| compound | theory | remark | result |
|---|---|---|---|
| Zn0.1875Cd0.125Mg0.6875Se/ZnSe0.5Te0.5 on InP(001) | HSE06 + spin-orbit coupling | - | electron barrier from the first layer into the second 0.166 eV; hole barrier from the first layer into the second -1.133 eV; computed first layer's gap 2.905 eV; computed second layer's gap 1.938 eV |
| H-terminated diamond(110) with a NiSb₂ overlayer | r2SCAN with HSE06 band edges | this method failed its lab check | electron barrier 4.90 eV; hole barrier 0.40 eV |
| P63/mmc Ti2AlC(0001) on I4/mmm Ba2HfS4(001) | r2SCAN+rVV10 | - | shortest distance across 2.44 Å; interface dipole 2.94 eV |
| I41/amd YSi2(001) on Fdd2 Sr3As4(110) | r2SCAN+rVV10 | - | shortest distance across 2.34 Å; interface dipole 1.15 eV |
| Pn-3m Ag2O(100) on R-3m KLaTe2(10-14) | r2SCAN+rVV10 with HSE06 band edges | - | valence offset (film less substrate) -0.69 eV; conduction offset (film less substrate) -1.62 eV |
| amorphous Si0.7Ta0.3O1.31N0.56 on GaN | r2SCAN | a learned potential made the glass | insulator density 4.120 g/cm³; insulator's optical permittivity 3.279 |
| KTaO₃(110)/TmN(100) | r2SCAN+rVV10 with HSE06 band edges | 4f levels left out | valence offset (film less substrate) -3.36 eV; conduction offset (film less substrate) -0.86 eV |
| P-4m2 InGaAs2(100) [zincblende (110)] on Fm-3m CaTe(100) | r2SCAN+rVV10 with HSE06 band edges | - | valence offset (film less substrate) 0.45 eV; conduction offset (film less substrate) -1.02 eV |